Calculated properties

| Formula | Space group | System | Method | Remark | Result |
|---|---|---|---|---|---|
| orthorhombic AlNbCl8 | Pmmn | - | r2SCAN+D4 | - | magnetic moment 0.00 μB/atom |
| trigonal Co2GaGe2 | P3m1 | - | r2SCAN | - | magnetic moment 0.00 μB/atom |
| monoclinic La(SeO4)Br | C2/m | - | r2SCAN | - | optical dielectric constant calculated with r2SCAN 3.36 |
| cubic perovskite BaMoO3 | Pm-3m | - | PBEsol+DMFT at 600 K, paramagnetic | - | DMFT mass renormalization 1.7; DMFT electronic specific heat coefficient per formula unit 9.1 mJ/(mol K²); max. local √⟨m_z²⟩ (DMFT) 1.83 μ_B; largest long-lived local moment along one axis in paramagnetic DMFT 0.7 μ_B; band gap of the paramagnetic state from DMFT 0.0 eV |
| YPd2 | Imma | - | PBE | - | density 8.28 g/cm³; formation energy with respect to competing phases 118 meV per atom; cohesion energy 4.64 eV atom⁻¹; total DOS at the Fermi energy 0.55 per eV per atom |
| tetragonal CsMo2I2Br5 | I41/amd | - | r2SCAN+U+rVV10 | - | lowest energy among non-FM spin configurations, referenced to FM -18 meV per magnetic atom |
| tetragonal Sr3Hg2Tl | P4/mmm | - | r2SCAN | - | formation energy from the elements -0.56 eV atom⁻¹ |
| rhombohedral MnTcO3 | R-3 | - | HSE06 | - | cell volume per atom 11.3 Å³ per atom |
| orthorhombic Li2Ni3F8 | Pmna | - | r2SCAN+U | the magnetic order is undecided | highest magnetic moment on any atom 1.76 μ_B; J_s 0.00 T; lowest energy among non-FM spin configurations, referenced to FM -10 meV per magnetic atom |
| tetragonal BaNi2Pb | P4mm | double counting: fixed, kelvin: 600 | PBEsol+DMFT at 600 K with a fixed double counting | - | magnetic-ion contribution to the states at the poorer edge of the DMFT gap (0 if there is no gap or a wide band sets it) 0.0 % |
| monoclinic PrSCl | P21/c | - | PBE | - | formation energy from the elements -2.21 eV atom⁻¹ |
| rhombohedral La2BiI | R-3m | - | r2SCAN | - | highest magnetic moment on any atom 0.22 μ_B; J_s 0.00 T; abs(P(E_F)) 0.0 %; lowest energy among non-FM spin configurations, referenced to FM -9.6 meV per magnetic atom |
| monoclinic SrMn2O4 | P21/m | - | r2SCAN+U+rVV10 | - | density 5.40 g/cm³; formation energy with respect to competing phases 51 meV per atom |
| monoclinic MnVO(PO4) | C2/c | - | r2SCAN+rVV10 | - | cell volume per atom 10.8 Å³ per atom |
| monoclinic NiF4 | C2/m | - | r2SCAN | - | magnetic moment 0.20 μB/atom |
| cubic KNa2P | Fm-3m | - | G0W0 from r2SCAN, before the exciton | - | calculated E_g (G0W0, no excitonic correction) 2.33 eV |